Computed values

We ran r2SCAN on HSE06 geometries on a copper–sulfur defect pair (Cu<sub>i</sub>–S<sub>O</sub>) in baddeleyite-type HfO<sub>2</sub> (charge 0, spin 1/2, on the O site with 3 Hf at a mean 2.08 Å, about C1 symmetry, nucleus: Hf with 7 O at 2.03 to 2.29 Å, 4.4 Å from the atom with the most spin) (remark: hardly checked against measurements for such a metal; this charge is never the stable one; the orbital term is left out, and may be large; the isotropic part lacks core polarization) and found that its isotropic ¹⁷⁷Hf hyperfine coupling a is 41.3 MHz and its axial ¹⁷⁷Hf hyperfine coupling b (A∥ = a + 2b) is 1.09 MHz.
When a loss peak (mostly the O-H stretch of hydrogen-bonded OH bonded to Si) in the infrared difference spectrum (after less before, reacting groups only, field normal to the surface, 20 cm-1 line width) of the step Ga-O-H* + HfCl4 → Ga-O-HfCl3* + HCl (earlier: GaMe3 binds at O-H and loses Me as CH4, then H2O replaces the grafted group's Me with OH, releasing CH4 (twice)) on α-cristobalite SiO2(101) with 4.9 single silanols per nm² (1.6 nm² cell) is calculated with r2SCAN+rVV10 (remark: not checked against measurements; the product may have lower forms), the infrared intensity lost (per cell, as that of one line of the same height) is 160 km/mol.